DFT results

r2SCAN+rVV10 run on otherwise hydrogen-terminated Si(111) surface, band of the Si-Si stretch of SiH bonded to two Cl and Si (mixed with the motion of the slab's own bonds; symmetric Si-Cl stretch of Cl bonded to Si; one mode per cell) at the reacting site after the step SiHCl3(g) → SiHCl2* + Cl* (at two neighbouring top atoms (bare Si and bare Si)), lateral cell size 1.2 nm² (remark: the product may have lower forms; less sure, as it couples to atoms that were held) finished: harmonic normal-mode frequency = 430 cm⁻¹, ν̃_harm with H replaced by ²H = 425 cm⁻¹
B2GP-PLYP-D3(BJ)//ωB97X-D3(BJ) run on gas-phase dissociative ionization e⁻ + Ta(CH2SiMe3)Cl4 → TaCl4 + CH2SiMe3⁺ (rearranged) + 2 e⁻ (remark: not checked against measurements) finished: thermodynamic threshold (T = 0 K) = 9.22 eV
r2SCAN+rVV10 run on ClF3 adsorbate on a hydroxylated In2O3(111) surface (bixbyite structure) with a bridging OH coverage of 3.4 per nm², 0.56 intact molecules per nm² (remark: partly dissociated, with a bond stretched by over 18%; at best metastable, as a reacted form is lower in r2SCAN+rVV10) finished: deformation energy of the surface = 0.75 eV, E(adsorbate in adsorbed geometry) − E(relaxed free adsorbate) = 1.31 eV, adsorbate-surface interaction energy relative to the deformed fragments = -3.94 eV, non-local dispersion part of the adsorption energy = -0.26 eV, change in zero-point energy upon adsorption = 0.02 eV, maximum harmonic frequency of the adsorbate = 646 cm⁻¹
RPBE//r2SCAN+rVV10 run on bare rutile-phase TiO2(110) slab, reaction Ti(SCH3)4* + 4 H* (on O) → Ti vacancy holding 4 H + Ti(SCH3)4(g) at a top Ti atom (originally bonded to 5 O), lateral cell area of 1.15 nm² (remark: not checked against measurements; a state may be metastable; sensitive to the slab's thickness) finished: desorption energy of the volatile etch product = 0.10 eV
r2SCAN+rVV10 run on SiMe3(NHSiMe3) adsorbed on hydroxylated monoclinic HfO2(-111), with 2.3 terminal OH, 2.3 bridging OH and 2.3 H2O per nm², 0.76 intact molecules per nm² finished: adsorbate charge state from Bader charge analysis (net charge, electron gain negative) = 0.04 e, E_vac(after adsorption) − E_vac(before adsorption) = -0.31 eV
r2SCAN+rVV10 on rescaled r2SCAN geometries run on orthorhombic NiSi (nickel monosilicide) (#62), one I atom captured by the Si monovacancy, I coordinated by 6 Ni and 3 Si, vacancy formation energy included, I referenced to I2 gas and removed Si to elemental Si (remark: not checked against measurements) finished: energy of solution ΔE_sol (ZPE not included) = 3.98 eV, ZPE-corrected solution energy (ZPE from r2SCAN) = 4.01 eV
rev-vdW-DF2//r2SCAN+rVV10 run on O3 adsorption on SH- and H-covered Ge(100)-2×1, one SH and one H per dimer, all SH on the same side of the row, coverage 0.78 per nm², reacted: split into O2 (on Ge) and O (on Ge), 1 O-O bond opened (remark: not checked against measurements; other products may be lower) finished: reactive chemisorption energy, gas-phase reference (negative = exothermic) = -5.20 eV
rev-vdW-DF2 run on SiH2Cl adsorbate on Si-terminated CoSi2(111) bearing 9.0 Cl atoms nm⁻², simulation cell of 1.12 nm² in the surface plane (remark: may include a further rebuilding of the surface) finished: sum of net atomic Bader charges over the adsorbate = 0.03 e, adsorption-induced work function shift Δφ = -0.33 eV, maximum harmonic vibrational wavenumber of the adsorbate = 2136 cm⁻¹
ωB97M-V//ωB97X-D3(BJ) run on the gas-phase protolysis TaH2(CH3O)3 + H2 → TaH3(CH3O)2 + CH3OH (remark: this method missed its lab check on activation energies; the saddle lies below the separated products) finished: H(TS) − H(separated reactants) at 298 K on the singlet (S = 0) surface = 108.8 kJ mol⁻¹
r2SCAN run on hexagonal SiC (silicon carbide) (#186), Li interstitial at a threading edge dislocation, 4H form, slip vector 1/3⟨11-20⟩ on (1-100), line sense along [0001], best core structure found by energy, defect repeat distance along the line 10.1 Å (remark: not checked against measurements) finished: ε(+1/-1) − E_VBM,bulk at the core = 0.96 eV
r2SCAN ΔSCF on r2SCAN+rVV10 geometries run on bare zinc-blende ZnS(110), surface S atom (bonded to 3 Zn, and to Mo of the adsorbate; 0.2 Å below the adsorbate-free surface's top heavy atom) beside intact adsorbed MoO2Cl2, coverage 0.82 per nm² (remark: its lab check passed, but had no case like this) finished: E_B(S 2p3/2) (adsorbate-free surface E_vac = 0, calibrated to one experimental line) = 167.53 eV, S 2p3/2 CLS relative to the substrate component = 0.45 eV, initial-state contribution to the S 2p3/2 core-level shift relative to the substrate peak = 0.44 eV, final-state component of the S 2p3/2 CLS (referenced to the substrate line) = 0.01 eV
LAK on r2SCAN geometries run on amorphous oxide of Ga and Zn in the atomic ratio 1:5, Zn atom (bonded to 4 O; 3.44 Å from the defect) at an O vacancy with one H 2.3 Å away (charge -1; as H on metal; the missing O was bonded to 2 Ga and 1 Zn; the metals nearest to the vacant site are Ga at 1.6 Å, Ga at 1.8 Å, Zn at 2.5 Å, Zn at 2.9 Å and Zn at 3.3 Å) (remark: such values missed their lab check; a learned potential made the glass; metals trap two of the electrons, and in HSE06 such forms are almost never as stable as charge +1) finished: C_Q(⁶⁷Zn) = -17.2 MHz
r2SCAN ΔSCF on r2SCAN+rVV10 geometries run on bare hexagonal La2O3(0001) surface, S atom (in C2H5S; bonded to C, and to 3 La of the surface) of reacted EtSH (split into C2H5S (on La) and H (on O)), coverage = 0.83/nm2 (remark: not checked against measurements; other products may be lower; a little less sure, as it converged slowly) finished: shift in sulfur 2p3/2 binding energy from that of sulfur bonded to hydrogen and carbon in ethanethiol vapour = -3.43 eV, final-state (screening) part of the S 2p3/2 shift (relative to S bonded to H and C in gaseous EtSH) = -2.21 eV
harmonic transition-state theory on rev-vdW-DF2 run on Rh(acac)(CO)2* → Rh(CO)2* + acac* on Rh(111) with 3.8 CO nm⁻² preadsorbed, 1.57 nm² cell, acac: acetylacetonate (remark: this method missed its lab check on clean surfaces' barriers; may be too fast, as any rise to the separated fragments isn't counted) finished: base-10 logarithm of the forward reaction rate constant in s⁻¹ at 200 °C = 2.3, base-10 logarithm of the forward reaction rate constant in s⁻¹ at 300 °C = 4.1, base-10 logarithm of the forward reaction rate constant in s⁻¹ at 400 °C = 5.4, base-10 logarithm of the reaction probability per incident gas molecule at 300 °C, if not blocked by the layer = 0.0
HSE06 run on α-quartz silica (#154), Ga–Cu complex (Ga_Si–Cu_i), charge +1, spin 1/2, about C1 symmetry, nucleus: O with 1 Si at 1.64 Å, 1 Ga at 1.90 Å and 1 Cu at 1.97 Å, 1.97 Å from the atom with the most spin finished: p-orbital spin population in the atom's PAW sphere = 0.065 electrons
harmonic transition-state theory on RPBE//rev-vdW-DF2 run on reaction CH3OH* → CH3* + OH* on Ru(10-15) precovered with 1.2 dmpd per nm², 1.69 nm² cell, dmpd: 2,4-dimethylpentadienyl finished: base-10 logarithm of the forward reaction rate constant in s⁻¹ at 200 °C = -1.9, base-10 logarithm of the forward reaction rate constant in s⁻¹ at 300 °C = 0.8, base-10 logarithm of the forward reaction rate constant in s⁻¹ at 400 °C = 2.8, log10 of the site-normalized backward rate constant in s⁻¹ at unit coverages, 300 °C = -10.8, base-10 logarithm of the reaction probability per incident gas molecule at 300 °C, if not blocked by the layer = -13.0
r2SCAN run on gallium at the coincidence-lattice interface of copper (111) with the nitrogen-terminated (111) face of TiN, on the most strongly compressed Cu site, 0.66 nm²/solute, 4:3 matched surface cells, rotated 30°, TiN strained by -2.4%/-2.4% (remark: not checked against measurements; an idealized interface, with no sites tried inside the TiN) finished: dopant or impurity segregation energy, bulk Cu substitutional site as zero (negative if trapped) = 0.13 eV
r2SCAN run on InGaZnO4 in the amorphous phase, O atom (neighbours Ga at 1.96 Å (which has 3 O), Ga at 2.04 Å (5 O), In at 2.16 Å (5 O), Zn at 2.32 Å (5 O), Zn at 2.47 Å (4 O); 2.73 Å from the defect) at an O vacancy holding one H (charge 0; as H on metal; the missing O was bonded to 3 In and 1 Zn; nearest metals Zn at 1.8 Å, In at 2.2 Å, In at 2.4 Å, In at 2.6 Å and Zn at 3.0 Å) (remark: a learned potential made the glass; it may ionize in a larger cell; this form is never the stable one in HSE06) finished: s-orbital spin population in the atom's PAW sphere = 0.009 electrons, p-orbital spin population in the atom's PAW sphere = 0.047 electrons
HSE06+rVV10 on r2SCAN+rVV10 geometries run on one Re atom on free-standing monolayer 1H-MoS2 with Nb in place of one Mo (remark: not checked against measurements; assumes that the spin changes freely; a lower state that displaces an atom of the sheet isn't counted) finished: trans-sheet penetration energy barrier measured from the deepest adsorption or binding site = 2.48 eV
r2SCAN run on AlAs (aluminum arsenide), C–O complex (CAs–OAs), charge 0, Cs symmetry, local vibrational mode: the 11th highest of 12 found about its light atoms, in a phonon gap (remark: further local modes may be missing) finished: fractional contribution of a nearby arsenic atom to the kinetic energy of the mode (3rd highest of 4 such contributions) = 0.07, fraction of the mode's kinetic energy on a nearby As atom (4th largest contribution among 4 such atoms) = 0.06
r2SCAN run on Au at the Σ5 (001) twist GB in bcc Mo, one solute per 0.99 nm² of GB, occupying the most loosely packed Mo site (remark: this method missed its lab check) finished: dopant or impurity segregation energy, bulk Mo substitutional site as zero (negative if trapped) = -1.17 eV
ωB97M-V//ωB97X-D3(BJ) run on gas-phase dissociative electron attachment e⁻ + MnCp(CO)2(N2) → MnCp(CO)2⁻ + N2 (remark: not checked against measurements; the double hybrid and the other functionals disagree) finished: thermodynamic threshold (T = 0 K) = -0.41 eV
HSE06 run on InP (indium phosphide), O–O complex (OP–OP), charge +1, spin 1/2, about Cs symmetry, nucleus: P with 4 In at 2.56 to 2.57 Å, 6.65 Å from the atom with the most spin, mean of 2 alike (remark: this charge is never the stable one; the isotropic part lacks core polarization) finished: ³¹P principal hyperfine coupling constant (smallest in magnitude) = 9.98 MHz, middle principal phosphorus-31 HFC value by magnitude = 10.2 MHz, largest-magnitude principal value of the ³¹P hyperfine tensor = 21.3 MHz
HSE06 run on GaN (gallium nitride), Ca–Cd complex (CaGa–CdGa), charge +1, spin 3/2, about C1 symmetry, nucleus: Ca with 4 N at 2.19 to 2.26 Å, part of the defect, 2.26 Å from the atom with the most spin (remark: a state with opposed spins is lower; the ground state is unsure) finished: eQV_zz/h for ⁴³Ca = -2.91 MHz, asymmetry parameter η = 0.87, net spin within the atom's Voronoi cell = 0.069 electrons, s-orbital spin population in the atom's PAW sphere = 0.009 electrons, p-orbital spin population in the atom's PAW sphere = 0.016 electrons, atomic d spin population ρ_d (PAW sphere) = 0.046 electrons
PBEsol on r2SCAN geometries run on extra nickel atom in porous organosilicate glass (SiCOH) with a 2:3 methyl-to-Si ratio, charge state +2, E_F at midgap, averaged over the lowest-energy site of each cell (remark: not checked against measurements; the glass is a bond-switching model) finished: solution energy referenced to bulk Ni = 5.59 eV, solution energy relative to a free Ni atom = 0.13 eV
rev-vdW-DF2 run on O3 on Cl-precovered Ir(111) (7.8 Cl/nm²), simulation cell of 1.03 nm² in the surface plane (remark: an adsorbed state may be short-lived; only a state on top of the layer, and a chemisorbed one may have been missed; it may split as it lands; the search may have missed a lower arrangement of the layer) finished: sum of net atomic Bader charges over the adsorbate = -0.14 e, adsorption-induced work function shift Δφ = 0.14 eV, maximum harmonic vibrational wavenumber of the adsorbate = 1097 cm⁻¹
PBEsol with a finer k-mesh on r2SCAN+rVV10 geometries run on W/o-HfO2/W stack in short circuit ((001)-oriented Pca2_1 film, (110)-oriented metal), 8 cation planes thick, bcc W strained to fit the film, abrupt single-domain model, polarization counted from cubic fluorite, with 1/2 N added for each outermost cation at its top interface, polarized away from the top interface (remark: the same calculation in HSE06 missed its lab check) finished: electron Schottky barrier height with polarization pointing away from the interface = 1.65 eV, Φ_n (P pointing toward the interface) = 2.07 eV, hole Schottky barrier height with polarization pointing away from the interface = 2.75 eV, hole barrier height for polarization directed toward the interface = 2.33 eV
r2SCAN run on cubic GaSb (gallium antimonide) (#216), interstitial H at the core of the 90° Shockley partial dislocation with Sb core atoms, Burgers vector 1/6⟨112⟩, line along ⟨110⟩, glide plane (111), core structure: glide set, with the double-period reconstruction, one defect per 17.3 Å of line (remark: not checked against measurements; includes the potential of a charged line, which depends on the cell) finished: ε(-1/-3) − E_VBM,bulk at the core = 0.23 eV
HSE06 on r2SCAN geometries run on a-In–Ga–Zn–O with cation ratio In:Ga:Zn = 3:2:1, O atom (bonded to 2 In and 1 Ga at 1.85 to 2.23 Å), quenched, defect-free, sample ID 3 (remark: such values missed their lab check; a learned potential made the glass) finished: C_Q(¹⁷O) = 5.15 MHz
LAK with a full core hole on r2SCAN geometries run on a-In–Ga–Zn–O with cation ratio In:Ga:Zn = 2:1:1, O atom (neighbours Zn at 1.91 Å (which has 4 O), Zn at 1.98 Å (4 O), In at 2.20 Å (5 O), In at 2.39 Å (6 O); 2.67 Å from the defect) at an O vacancy (charge +2; the missing O was bonded to 3 In and 1 Zn; nearest metals In at 2.2 Å, In at 2.6 Å, Zn at 2.7 Å, In at 2.7 Å and In at 3.3 Å), convolved with a 1 eV broadening function, energies calibrated on the observed peak of ZnO (remark: not checked against measurements; a learned potential made the glass; includes a lasting rearrangement of the glass) finished: O K-edge σ_abs at peak 1 of 4 = 1.01 Mb, O K-edge absorption cross section at the 2nd of 4 peaks = 0.61 Mb, O K-edge XANES peak cross-section (peak 3 of 4) = 0.44 Mb, oxygen K-edge X-ray absorption cross section at peak 4 of 4 = 0.39 Mb
HSE06 run on α-Al2O3 (R-3c), Bi on Al's site, net spin 1 μB at charge -1 and 0 μB at charge -2 (remark: such values missed their lab check) finished: PL FWHM (0 K, hole capture, initial charge -2) = 0.68 eV
optB88-vdW//rev-vdW-DF2 run on Al(CH3)2* → Al(CH3)* + CH3* on the Al/Rh-terminated RhAl(110) surface with 9.9 preadsorbed Al atoms/nm², simulation cell of 1.01 nm² in the surface plane (remark: this method puts whole depositions too far uphill) finished: ΔE of reaction with adsorbates at infinite separation = -1.01 eV